Simulation summary

Within r2SCAN, Pd8Ga2Sn in Immm, orthorhombic is found to have a plasma frequency of 5.27 eV, a rms Fermi velocity of 7.28 ×10⁵ m/s, a resistivity times mean free path of 13.5 ×10⁻¹⁶ Ω m², a lowest plasma frequency of 5.00 eV, a highest plasma frequency of 5.70 eV and a resistivity times mean free path along best axis of 11.4 ×10⁻¹⁶ Ω m².

Within r2SCAN+rVV10, FrCoS2 in Immm is found to have a nearest neighbours (Co–S) of 2.18 Å and a nearest neighbours (Fr–S) of 3.48 Å.

TiMnCo2Ir2In2 in P-4m2, tetragonal was studied in r2SCAN, where its bulk modulus equals 172 GPa.

CaAgNiF6 in C2/c, monoclinic was studied in r2SCAN+U shifted to the HSE06 gap, where its refractive index at 589 nm (along b) equals 2.14, its refractive index at 589 nm (at 20° from a) equals 2.26 and its refractive index at 589 nm (at 20° from c) equals 2.26.